Q: What does r2SCAN on HSE06 geometries give for an oxygen interstitial defect adjacent to a substitutional aluminum dopant in Si (charge 0, spin 1/2, about Cs symmetry, nucleus: Si with 4 Si at 2.36 to 2.37 Å, 3.66 Å from the atom with the most spin, mean of 2 alike) (remark: this charge is never the stable one; probably depends on the cell's size; sensitive to the k-mesh; the isotropic part lacks core polarization)?
A: The ²⁹Si isotropic hyperfine coupling constant is -8.41 MHz and the anisotropic HF interaction constant b for ²⁹Si (defined by A∥ = a + 2b) is -3.34 MHz.